Computed values

| compound | method | remark | energy change of the surface reaction, each species adsorbed on its own [eV] |
|---|---|---|---|
| IrCl(CO)₃_ads + SiI₃_ads → Ir(CO)₃_ads + SiClI₃_ads over IrSi(011) with Si termination (cell axes b < a < c) | r2SCAN+rVV10//rev-vdW-DF2 | this method puts whole depositions too far uphill | 1.03 |
| reaction Al(Cp)* → Al* + (Cp)* on Al-terminated γ-TiAl(110) | rev-vdW-DF2 | this method puts whole depositions too far uphill | 0.85 |